| Formula | Space group | Method | Remark | Alloy formation enthalpy from the P3m1 parent compounds Ta₂O₃Se and Nb₂O₃Se [meV/atom] |
|---|---|---|---|---|
| NbTa₅O₉Se₃ | P31m | MACE-MPA-0 (machine-learned potential) | doubtful: it includes the strain energy of another functional's geometry | -1.686 |
| NbTaO₃Se | P31m | vdW-DF-C09 | doubtful: it includes the strain energy of another functional's geometry | -4.562 |